Calculated properties

Re₄ZrHf (No. 216) | PET-OMat-S (machine-learned potential) | K0: 242 GPa
Zn₂Ag₃Ca (No. 65) | HSE06 | cell volume per atom: 19.9 Å³/atom
SiC (No. 44), at 15 GPa | optB88-vdW | calculated Eg: 0.60 eV; vs measured: SiC (phase not stated) at ambient pressure: band gap 3.2 eV
Sn₂Rb₂PSb (No. 156) | r2SCAN | formation energy per atom: -0.40 eV per atom